{"compound": "aluminium", "space_group": "Fm-3m, No. 225", "system": "Be solute", "method": "PBEsol on r2SCAN geometries", "remark": "the same calculation in r2SCAN missed its lab check on differences between solutes", "equilibrium activation energy of diffusion by vacancies, from its most stable site [eV]": 1.23}
{"compound": "gold", "space_group": "Fm-3m, No. 225", "system": "Si solute", "method": "PBEsol on r2SCAN geometries", "remark": "the same calculation in r2SCAN missed its lab check on differences between solutes; this route is in doubt", "equilibrium activation energy of diffusion by vacancies, from its most stable site [eV]": 0.70}
{"compound": "niobium metal", "space_group": "Im-3m, No. 229", "system": "Ir solute", "method": "PBEsol on r2SCAN geometries", "remark": "the same calculation in r2SCAN missed its lab check on differences between solutes", "equilibrium activation energy of diffusion by vacancies, from its most stable site [eV]": 4.57}
{"compound": "Ti", "space_group": "P63/mmc", "system": "dissolved Na", "method": "RPBE on r2SCAN geometries", "remark": "the same calculation in r2SCAN missed its lab check on differences between solutes; this route is in doubt", "equilibrium activation energy of diffusion by vacancies, from its most stable site [eV]": 2.45}